Calculated properties

| formula | space group | case | theory | remark | work function [eV] |
|---|---|---|---|---|---|
| Al5NiPdSr(010) slab | Imm2, no. 44 | 10.8 Å film | DFT-PBEsol | - | 3.95 |
| VAu | P21/m | (010) surface, 4.1 Å film | hybrid DFT (HSE06) | doubtful | 4.28 |
| AuPdYMg(110) slab | F-43m, no. 216 | 9.6 Å film | DFT (r2SCAN) | - | 3.30 |
| TaWAu | - | (100) film, about 8 Å thick | hybrid DFT (HSE06) | - | 4.19 |
| Ni5Pt4 | - | (100) thin film, about 8 Å thick ({110} on the underlying cubic axes), with Fe for the outermost Ni | HSEsol | doubtful: the cells may be in different spin or electronic states, so their differences needn't come from the stated change | 4.21 |
| Mn2FeCo | I4/mmm | (100) surface, 3.4 Å film | DFT (r2SCAN) | - | 4.03 |
| Y2Au2Pb | - | (100) film, about 8 Å thick | GAM | - | 3.46 |
| Ni2V3(101) slab | I4/mmm, no. 139 | 9.9 Å film | DFT (r2SCAN) | - | 4.30 |
| rock-salt AmP(001) slab | - | 11.2 Å film | DFT (LDA) | - | 3.89 |
| AgYMg2(110) slab | F-43m, no. 216 | 9.9 Å film | HSEsol+SOC | - | 3.43 |
| V2Ti3C5 | - | (010) thin film, about 8 Å thick, with Ta for the outermost Ti | DFT (r2SCAN) | - | 3.66 |
| Zr7Sc(010) slab | Immm, no. 71 | 9.8 Å film | HISS | - | 3.42 |
| Sn5AgSb4(100) slab | I4/mmm, no. 139 | 12.0 Å film | DFT (r2SCAN) | doubtful | 4.55 |
| GaRh3 | - | (111) thin film, about 13 Å thick, with In for the outermost Ga | HSE12s | - | 4.75 |
| WP2 | Cmc21 | (100) surface, 9.5 Å film | r²SCAN+SOC | - | 4.83 |
| NiPt2Fe2Mn(110) slab | P4/mmm, no. 123 | 7.6 Å film | DFT (r2SCAN) | not the ground state | 4.73 |
| GaMg8(001) slab | I4/mmm, no. 139 | 6.6 Å film | DFT-PBEsol | - | 3.56 |
| BaMgCu2 | R-3m | (11-20) surface, 6.8 Å film | hybrid DFT (HSE06) | - | 2.88 |
| HfSi2 | - | (0001) film, about 11 Å thick, with Nb for the outermost Hf | DFT (LDA) | - | 4.36 |
| AlCaSi(110) slab | I41md, no. 109 | 13.4 Å film | DFT-PBEsol | - | 3.67 |
| ordered ScAs0.5Sb0.5(11-20) slab | R-3m, no. 166 | 5.9 Å film | hybrid DFT (HSE06) | - | 4.22 |
| PdNbTa(100) slab | P4/nmm, no. 129 | 6.5 Å film | r²SCAN+SOC | - | 3.87 |
| Sc3PtNi2 | P4/mmm | (101) surface, 12.0 Å film | DFT-PBEsol | - | 3.56 |
| Y3GeC | Cmcm | (100) surface, 5.5 Å film | mBEEF | doubtful: the cells may differ in a second way, such as a distortion that only some of them made, so their differences needn't come from the stated change | 2.78 |